r²SCAN predicts that Al(Cr) in Cu3Au-type CrPt3 (1 of 8 replaced) has a lattice constant a of 3.896 angstrom, a mean dopant–neighbour distance over the 12 closest atoms of 2.744 angstrom and a ΔV/V (per-atom volumes) of 0.129 %.
GGA-PBEsol gives Cd2ZnS2Te in P3m1 a G_Hill of 17.69 GPa, a polycrystalline Young's modulus (Hill) of 47.86 GPa, a second-order elastic constant C11 of 77.71 GPa, a second-order elastic constant C12 of 39.77 GPa, a second-order elastic constant C13 of 38.63 GPa and a second-order elastic constant C33 of 101.1 GPa.